DFT results

With LDA, we obtain for the wurtzite-derived magnesium germanium nitride (100) surface (d_slab = 13.9 Å) (remark: doubtful: it includes the strain energy of another functional's geometry) a surface energy of 1.92 J/m2.
Calculations on a sheet of alpha-GeSe (Pnma) (2 layers) with rev-vdW-DF2 yield a cleavage energy of 0.50 J/m2.